Calculated properties

formula; space group; case; experimental value; theory; remark; result
Ga2Al2N3P; Cm; -; -; r2SCAN meta-GGA; -; "ρ_calc 4.284 g/cm^3; mean distance to the closest neighbouring atom 1.985 Å; lattice parameter a 12.23 Å; unit-cell parameter b 3.314 Å; c lattice constant 5.752 Å; angle β between the conventional lattice vectors a and c 117.7 degrees"
Y2NiMg; P4/mmm; on the lattice of Y2NiZn; -; GGA-PBEsol; -; bulk resistivity × MFP, c direction 17.93 10⁻¹⁶ Ω m²
BaSr2CaSe4; Cmmm; +0.75% biaxial strain in the (010) plane; -; GGA-PBEsol; -; static dielectric constant 12.5
Y3SbSe2; Immm; -; -; HSE06 hybrid DFT; -; V/N 25.7 Å³/atom
LaAgTe; P4/nmm; +1.5% uniaxial strain along [100]; -; vdW-DF2; -; "density of states within about 0.2 eV of the Fermi energy 0.225 states/eV per atom; E_strained − E_unstrained 0.908 meV atom⁻¹; longitudinal stress in uniaxial tension (+) or compression (−) 0.624 GPa"
GaBNAs; Amm2; at the lattice parameters of AlBNAs; -; sX-LDA; -; computed smallest valence-to-conduction band gap at the same k-point 2.197 eV
Zn3Cu3Mg2; Amm2; -; -; GGA-PBEsol; without LO-TO splitting; ω_max(Γ) 313 cm-1
Sr4AsP; Cmcm; -; -; OFR2; -; computed energy band gap 0.00 eV
HfSSe; P21/m; -; -; HSE06 hybrid DFT; -; computed energy band gap 1.43 eV
Ga3B4Sb7; R3m; -; -; GGA-PBEsol; -; V/N 22.1 Å³/atom
CdGe2Br6; C2/m; -; -; rVV10; -; lowest optical-branch frequency at the BZ center (negative for an imaginary mode) 35.61 cm-1
AgY2Cd; P4/mmm; (001)-plane biaxial strain: +2.4%; -; r2SCAN meta-GGA; -; "lattice parameter a 3.752 Å; c lattice constant 7.248 Å; ρ_calc 6.479 g/cm^3; mean distance to the closest neighbouring atom 3.194 Å; d_min(Ag–first shell) 3.175 Å; largest Ag–ligand distance in the first coordination shell 3.175 Å"
Sc3Ti3Ru2Al4; I4/mmm; -; -; PET-MAD-S 1.6 (machine-learned potential); -; lowest optical-branch frequency at the BZ center (negative for an imaginary mode) 110.6 cm-1
IrRhZnSi; F-43m; -; -; r²SCAN-L; -; V/N 13.2 Å³/atom
InGa5P3As3; P3m1; -; -; r²SCAN+SOC; -; V/N 22.4 Å³/atom
CaGeTe2; R-3m; at 2 GPa; -; r²SCAN0; -; computed smallest valence-to-conduction band gap at the same k-point 2.747 eV
NaAg3ZrTe4; P-43m; -; -; GGA-PBEsol; -; "lowest optical-branch frequency at the BZ center (negative for an imaginary mode) 37.39 cm-1; direction-averaged optical dielectric constant 6.889; zero-frequency electronic refractive index (directional average) 2.625; signed birefringence (nε − nω) 0.000"
A15 SnNb3; Pm-3n; uniaxially strained by +0.8% along [001]; -; HSE06 hybrid DFT; -; density of states within about 0.2 eV of the Fermi energy 1.043 states/eV per atom
InLiAs; P-3m1; at the lattice parameters of LiInP; -; HSE06 hybrid DFT; -; computed smallest valence-to-conduction band gap at the same k-point 1.163 eV
SnPt2Rh; P4/mmm; under uniaxial strain of +2.4% in the [110] direction, other dimensions fixed; -; GGA-PBEsol; without LO-TO splitting; ω_max(Γ) 193 cm-1
NaSe; P63/mmc; -; -; PET-OMat-S (machine-learned potential); -; V/N 26.1 Å³/atom
RhSc3Y3Si2; P-62m; -; -; PET-MAD-S 1.6 (machine-learned potential); without LO-TO splitting; ω_max(Γ) 264 cm-1
Li2MgPbSe4; I-4; -; -; r2SCAN meta-GGA; -; V/N 26.5 Å³/atom
BiCd2YO6; R3; -; -; r2SCAN meta-GGA; -; computed smallest valence-to-conduction band gap at the same k-point 1.623 eV
Ga4SeS3; Cm; -; -; HSE06+D3(BJ); doubtful; electron effective mass 0.45 mₑ
GaNi2La; R-3m; -; -; GGA-PBEsol; -; "density of states within about 0.2 eV of the Fermi energy 0.746 states/eV per atom; ⟨vF⟩ 3.809 10⁵ m/s; G_VRH 34.74 GPa; Young's modulus (Voigt–Reuss–Hill average) 92.69 GPa; c11 173.5 GPa; c12 70.72 GPa"
GaIn4P4As; I-4m2; at 1 GPa; -; r2SCAN meta-GGA; -; lowest optical-branch frequency at the BZ center (negative for an imaginary mode) 48.48 cm-1
AuLi2As; Cmcm; -; -; GGA-PBEsol; -; V/N 17.0 Å³/atom
CuIrZr; Cmcm; at 20 GPa; -; GGA-PBEsol; -; density of states within about 0.2 eV of the Fermi energy 0.552 states/eV per atom
ZrMo2SiC4; P3m1; -1% biaxial strain in the (10-10) plane; -; r2SCAN meta-GGA; -; lowest optical-branch frequency at the BZ center (negative for an imaginary mode) 85.78 cm-1
tetragonal MoBaO4; -; uniaxially strained by +1.6% along [100]; unstrained MoBaO4 (scheelite, I41/a): optical gap 4.3 eV (powder, solid-state synthesis at 900 C, crystallite size 154 nm, UV-Vis absorption); DD-r²SCANH; -; computed smallest valence-to-conduction band gap at the same k-point 7.020 eV
thenardite-type Cd2SiO4; -; -; -; r2SCAN meta-GGA; -; computed smallest valence-to-conduction band gap at the same k-point 2.292 eV